| Compound | Symmetry | Case | Theory | Remark | Result |
|---|---|---|---|---|---|
| ordered Rb3Mg0.125Cd0.875I5 | I-4m2 | - | HSEsol | - | volume 43 Å³ per atom |
| Hf16Zn15CuO48 | P1 | - | r2SCAN | the magnetic order is undecided | net moment 0.0 μB per atom |
| delafossite RhCuO2 | - | element: Cu | r²SCAN, harmonic | - | root-mean-square displacement of Cu along one axis at 298 K by r2SCAN 0.107 Å |
| TcZr2 | Cmcm | - | r2SCAN | - | density 7.91 g/cm³; energy above competing phases -7 meV/atom; cohesive energy 6.19 eV/atom; states at Fermi level 0.67 per eV per atom |
| magnesium metagermanate ilmenite | - | ion: Cu, by: interstitial, directions: 1 | a search for hops corrected in HSE06 (with a learned potential, which alone relaxed some or all structures) | - | migration barrier for interstitial Cu along the easiest path, by HSE06 0.92 eV |
| Cr8Cu7SbO32 | P-1 | - | r²SCAN+U | - | bulk modulus 56 GPa |
| HfMgCl6 | P-31c | - | r²SCAN+rVV10 | - | shear modulus 10 GPa; Young's modulus 26 GPa |
| Ga3Mn2(1 2 1) surface | P4/m | - | RPBE | - | adsorption energy of H by RPBE -0.08 eV; adsorption energy of OH by RPBE -0.13 eV; adsorption energy of H less that of OH by RPBE 0.04 eV |
| alpha-potassium tetrabromozincate | - | - | r2SCAN | - | energy of formation -1.6 eV per atom |
| rhenium triboride (ReB3) | P-6m2 | - | r2SCAN | - | net moment 0.0 μB per atom |
| Bi2CuZr6 | P-62m | - | r2SCAN | - | energy of formation -0.4 eV per atom |
| SrSmAlO4 | I4mm | - | the study of doping limits (r²SCAN, against HSE06's band edges) | - | n-type doping limit below the conduction-band bottom 0.90 eV; p-type doping limit above the valence-band top 1.64 eV |